We ran r2SCAN on Cd4TeSe3 (space group Pmm2) and found that its refractive index n_a (E ∥ a) is 2.623, its n (E ∥ b) is 2.616 and its n_c is 2.614. We ran r2SCAN on SnBe2SiP4 (space group I-4) and found that its ordinary refractive index is 3.072 and its n_c is 3.024. When MgBeTe2 (space group Pmn21) is calculated with r2SCAN and r2SCAN+rVV10, the refractive index n_a (E ∥ a) is 2.438, the n (E ∥ b) is 2.449 and the n_c is 2.432. We ran r2SCAN on Se (space group C222_1) and found that its refractive index n_a (E ∥ a) is 2.758, its n (E ∥ b) is 2.535 and its n_c is 3.108. When Se (trigonal, P3121) is measured, the refractive index is 2.78 (at 10000 nm, in the basal plane, 300 K, constant from 9 to 23 um). When Se (trigonal, class 32, P3121) is measured, the refractive index is 3.41 (single crystal, at 10600 nm, along c). We ran r2SCAN on ZnS (space group P3m1) and found that its ordinary refractive index is 2.323 and its n_c is 2.332. In experiments on ZnS (wurtzite, P63mc), the refractive index is 2.26 (at 2000 nm, in the basal plane). In experiments on ZnS (α (hexagonal), P63mc), the refractive index is 2.27 (at 5300 nm, along c). When LaTeF (space group P-6m2) is calculated with r2SCAN, the ordinary refractive index is 2.611 and the n_c is 2.746. We ran r2SCAN on AlCu2BSe4 (space group I-4) and found that its ordinary refractive index is 2.802 and its n_c is 2.786. When CdZnTe2 (space group I-42d) is calculated with r2SCAN and r2SCAN+rVV10, the ordinary refractive index is 2.783 and the n_c is 2.761.